First-principles data

monoclinic MoN2O2Ti (C2/m) (biaxial ε∥ = +0.5%, (010) plane) was studied in PET-OMat-S (machine-learned potential), where its mean atomic volume equals 12.9 Å^3/atom.